| Formula | Symmetry | Case | Theory | Remark | Result |
|---|---|---|---|---|---|
| N dangling bond back-bonded to two Si with H added, near the interface of Si3N4 with the polar faces of Al0.25Ga0.75N | - | 2.6 Å inside the a-Si3N4 layer, measured from interface 2 with the N-face (000-1) of Al0.25Ga0.75N | DFT (r2SCAN) | one site in one model; shallow levels aren't counted; a lower structure may be missing; a form with H as a separate proton is probably lower | stable charge from the valence band maximum to the conduction band minimum of Al0.25Ga0.75N 0.00 e |
| anatase TiO2:In,H (1 In replacing Ti, 1 interstitial H, 8-formula-unit cell) | - | lowest-energy configuration found, zero stress, space group Cm, ideal anatase axes with a ≤ b | DFT (LDA) | the same calculation in r2SCAN+rVV10 missed its lab check | soft-mode frequency along the c axis 275 1/cm |
| beta-Si3N4 | P63/m | C on N's site next to interstitial H, on the N site with 3 Si neighbours at a mean 1.73 Å, net spin 0 μB at charge +2 and 1 μB at charge +1, in a metastable form at charge +1 | HSE06 + one-dimensional multiphonon theory | a lower electronic state was found; one charge is never the lowest (negative U); the pair isn't bound at some charges; one vibration describes it poorly; such values missed their lab check badly, and real capture can be far faster | direct NMP hole capture cross section, 300 K, charge state +1 2.3e-24 cm²; direct NMP hole capture cross section, 450 K, charge state +1 4.4e-22 cm²; nonradiative hole capture coefficient at 300 K, direct multiphonon emission, for a centre initially in charge state +1 2.7e-17 cm³/s |
| amorphous Ga-Zn mixed oxide with a molar Ga-to-Zn ratio of 2:1 | - | Zn atom (bonded to 5 O; 3.01 Å from the defect) at interstitial H (charge -1; as a hydroxyl; nearest metals Ga at 2.4 Å, Ga at 2.5 Å, Ga at 2.6 Å, Ga at 2.8 Å and Zn at 3.0 Å) | DFT (r2SCAN) | not checked against measurements; a learned potential made the glass; metals trap two of the electrons; includes a lasting rearrangement of the glass; without the cell's charged background, about 0.2 eV higher per unit of positive charge; with the core hole its sign may differ | Zn 1s XPS binding energy shift (initial-state approximation) referenced to the mean of all Zn sites in the defect-free film -0.55 eV; ΔEB(Zn 1s, initial state) with respect to the same site in the defect-free cell 0.12 eV |
| a-SiO2-coated a-InGaZnO4 (model structure 2) | - | In atom (bonded to 5 O at 2.03 to 2.20 Å; 4.3 Å from the defect's centre; 1.4 Å into the amorphous InGaZnO4 from the interface) at an O vacancy with added H (charge +3; 0.3 Å into the amorphous InGaZnO4 from the interface) in a stack | hybrid DFT (HSE06) | one small model of the interface; includes a wider rearrangement of the stack; atoms move off their sites; the passivant doesn't stay bonded at the defect | ground-state In partial charge from intrinsic atomic orbitals 1.30 e |
| bare TiO2 rutile (110) surface | - | Cl atom (bonded to Ti of the surface) of the adsorbed product of the step TiCl4 → TiCl3* + Cl*, adsorbed at a surface density of 0.87 × 10¹⁴ per cm² | r2SCAN+rVV10 | the product may have lower forms | Cl–Ti bond length to the surface 2.21 Å; height z (z = 0 at the top heavy atom of the adsorbate-free surface) 1.3 Å |
| film of HfO2 on SiO2-covered Si(110) | - | O vacancy (charge 0; 2.2 Å into the amorphous SiO2 from the SiO2/HfO2 interface nearest the channel's upper face; nearest its centre are Si at 1.3 Å, Hf at 1.9 Å and O at 2.6 Å) in a stack | PBEsol on HSE06 geometries | atoms' shifts narrowly missed their lab check; one small model of the interface | Si 2p ΔBE due to the defect (initial state, single atom, r = 1.3 Å from the defect centre) -0.57 eV; Hf 4f ΔBE due to the defect (initial state, single atom, r = 1.9 Å from the defect centre) 0.60 eV; defect-induced O 1s core-level binding energy shift (initial-state approximation, mean of 3 atoms at 2.6 Å from the defect centre) -0.35 eV; defect-induced O 1s core-level binding energy shift (initial-state approximation, mean of 2 atoms at 3.0 Å from the defect centre) 0.11 eV; O 1s ΔBE due to the defect (initial state, single atom, r = 3.1 Å from the defect centre) 0.09 eV; O 1s ΔBE due to the defect (initial state, single atom, r = 3.3 Å from the defect centre) 0.08 eV |
| zinc-blende ZnSe | - | point defect Au_Zn, charge state -1 | DFT (r2SCAN) | - | mean QTAIM charge q(Se) of 4 atoms 2.6 Å from the centre of the defect -0.69 e; mean QTAIM charge q(Zn) of 11 atoms 4.0 Å from the centre of the defect 0.80 e |
| amorphous In-Ga-Zn oxide (In:Ga:Zn = 1:4:1) | - | Zn atom (with a share of the trapped electrons; neighbours O at 2.06, 2.16, 2.21, 2.22 and 2.41 Å; nearest metal Ga at 2.56 Å; 5.58 Å from the defect) at interstitial H (charge -1; as a hydroxyl; nearest metals Ga at 2.4 Å, Ga at 2.6 Å, Zn at 2.7 Å, Ga at 2.8 Å and In at 3.0 Å) | LAK on r2SCAN geometries | such values missed their lab check; a learned potential made the glass; it may ionize in a larger cell; metals trap two of the electrons, and in HSE06 such forms are almost never as stable as charge +1 | nuclear quadrupole coupling constant C_Q of ⁶⁷Zn -9.0 MHz; ηQ 0.77 |
| cleavage of the Ge–Ge bond in the Ge cluster model Ge(GeH3)2(OH)-GeH3 by aqueous NH2O⁻ | - | 3 additional explicit H₂O, etchant at 1 mol L⁻¹, associative reaction path | PBE0-D3(BJ)/SMD//B3LYP-D4 | this method missed its lab check; ωB97M-V's barriers for Ge and SiGe are far above those from measured etch rates | Gibbs free energy barrier at 25 °C (largest rise from the reactants or any preceding minimum) 82.2 kJ/mol; log10 of the pseudo-first-order Eyring rate constant per bond in s⁻¹ at 25 °C and 1 mol/L etchant -1.6 |
| Ru(10-10) with one Ru atom 0.7 Å below the surface replaced by Nb | - | - | r2SCAN+rVV10 on rescaled rev-vdW-DF2 geometries | the same calculation in rev-vdW-DF2 missed its lab check on pure metals | Nb_Ru defect formation energy with chemical potentials from solid Nb and solid Ru -1.16 eV; segregation energy E_seg with respect to the same type of site at a depth of 4.6 Å (negative if this site is favoured) -0.51 eV |
| a single F adatom on bare MgO(100) | - | - | DFT (PBEsol) | the same calculation in r2SCAN+rVV10 missed its lab check on barriers | surface migration energy by the hopping mechanism, easiest direction 0.018 eV |
| silicon | Fd-3m | interstitial zirconium atom at a 30° Shockley partial dislocation, Burgers vector 1/6⟨112⟩, line along ⟨110⟩, glide plane (111), core structure: glide set, with its core atoms paired along the line, one defect per 15.4 Å of line | dielectric-dependent r2SCAN hybrid on r2SCAN geometries | the same calculation in r2SCAN missed its lab check | segregation energy to the dislocation for charge state +1, sign chosen so that positive means attraction 0.76 eV |
| Gd-doped polar orthorhombic ZrO2 (Pca2₁) with Gd on 12.5% of cation sites and charge-compensating vacancies on 3.12% of O sites | - | (001) thin film under +2% biaxial strain, one quasirandom Zr28Gd4O62 supercell | DFT (LDA) | not checked against measurements; a more distorted form of the stress-free polar phase is lower | one third of the trace of the static dielectric tensor at fixed strain 26.9; out-of-plane static dielectric constant at fixed strain 30.3; mean optical dielectric constant 5.30; static relative permittivity εr along the long axis a at constant strain 22.2; ε22^S (static) 28.3; polar-axis (c) static dielectric constant, strain-clamped 30.3 |
| substitutional Na on the Nb site in amorphous Ni60Nb40 | - | averaged over the different sites | RPBE on r2SCAN geometries | not checked against measurements; a learned potential made the glass; only 1 site gave a value; sites were chosen for an easy hop of the host's atom | binding energy of the solute–V_Nb pair at neighbouring sites (positive = bound) -0.01 eV; Em into a neighbouring V_Nb 0.21 eV |
| HCOOH* dissociation to CHOH* and O* on the Ir(211) surface with 1.6 preadsorbed EtCp ligands per nm² | - | periodic surface cell of 1.82 square nanometres | harmonic transition-state theory on r2SCAN+rVV10//rev-vdW-DF2 | the same calculation in rev-vdW-DF2 missed its lab check on clean surfaces' barriers; any barrier to entering the layer is left out | log10 of the probability of reaction per impinging gas molecule at 300 °C, provided the layer does not block it 0.0 |